First-principles data

* Zn-kapellasite (H6Cu3ZnO6Cl2), substitutional Ag impurity at the Cu site, 1 of 6 replaced: r²SCAN+rVV10 total spin magnetic moment of the cell 6 Bohr magnetons, largest on-site spin moment 0.707 Bohr magnetons
* Ba2AuInO4 [P4/mmm], substitutional Cd impurity at the In site, 1 of 4 replaced: PBEsol (remark: doubtful: the moment doesn't fit the electron count, so bands are partly filled on this k-mesh) total spin magnetic moment of the cell 0.778 Bohr magnetons, largest on-site spin moment 0.055 Bohr magnetons
* rock-salt strontia [Fm-3m], substitutional As impurity at the O site, 1 of 16 replaced: DSH (remark: doubtful) total spin magnetic moment of the cell 1 Bohr magnetons
* CaInGaF6 [P312], neutral H interstitial defect, simulation box of 27 atoms: r²SCAN+rVV10 total spin magnetic moment of the cell 1 Bohr magnetons, largest on-site spin moment 0.100 Bohr magnetons
* MoTlOI4 [P1], neutral I-site vacancy (site 2 of 2), simulation box of 28 atoms: rVV10 (remark: not the ground state; doubtful: the moment doesn't fit the electron count, so bands are partly filled on this k-mesh) total spin magnetic moment of the cell 4.75 Bohr magnetons, largest on-site spin moment 0.830 Bohr magnetons
* ZnSnSb2 (zinc tin antimonide) [I-42d], substitutional Ta impurity at the Sn site, 1 of 8 replaced: v2-sregTM total spin magnetic moment of the cell 0.996 Bohr magnetons, largest on-site spin moment 0.560 Bohr magnetons
* ilmenite LN, substitutional Sc impurity at the Nb site, 1 of 8 replaced: r²SCAN+D3(BJ) total spin magnetic moment of the cell 2 Bohr magnetons, largest on-site spin moment 0.475 Bohr magnetons
* In5Ga3Te4Se4 [Cm], neutral In vacancy (site 5 of 5), 48-atom cell: LDA (remark: doubtful: the moment doesn't fit the electron count, so bands are partly filled on this k-mesh) total spin magnetic moment of the cell 0.522 Bohr magnetons, largest on-site spin moment 0.140 Bohr magnetons
* Zn2In2O5 [R3m], substitutional N impurity at the O site (site 5 of 5), 1 of 20 replaced: r2SCAN total spin magnetic moment of the cell 1 Bohr magnetons, largest on-site spin moment 0.538 Bohr magnetons
* Cs2Au2SnS4 [Fddd], neutral Au-site vacancy, simulation box of 36 atoms: PBE0 total spin magnetic moment of the cell 1 Bohr magnetons, largest on-site spin moment 0.326 Bohr magnetons
* WO3 (tungsten(VI) oxide) [Pbcm], substitutional N impurity at the O site (site 1 of 3), 1 of 24 replaced: HLE16 total spin magnetic moment of the cell 1 Bohr magnetons, largest on-site spin moment 0.798 Bohr magnetons
* Ra2ZrSnO6 [Fm-3m], substitutional Rb impurity at the Ra site, 1 of 8 replaced: HSE06 (remark: doubtful) total spin magnetic moment of the cell 1 Bohr magnetons